Calculations on an I-on-Se substitution (I<sub>Se</sub>) in RbAgSe<sub>4</sub> [P2<sub>1</sub>2<sub>1</sub>2<sub>1</sub>, #19] (site 4a: 0.19 0.86 0.1) with r2SCAN+rVV10 with HSE06 band edges yield a photoluminescence linewidth at room temperature for recombination of a valence-band hole with the defect in charge state -1 of 0.37 eV.
Calculations on Mg on Y's site in Y3O4Br [Cmcm] (site 4c at 0 0.38 0.25) with r2SCAN with HSE06 band edges yield a luminescence band width at room temperature for capture of an electron by the defect with charge 0 of 0.64 eV.
Calculations on interstitial Cu in Sb2O3 [Pccn] with r2SCAN with HSE06 band edges yield a photoluminescence linewidth at room temperature for recombination of a valence-band hole with the defect in charge state -1 of 0.48 eV.
Calculations on interstitial N in 2H-WS2 [P63/mmc] with hybrid DFT (HSE06) yield a luminescence band width at room temperature for capture of an electron by the defect with charge 0 of 0.20 eV.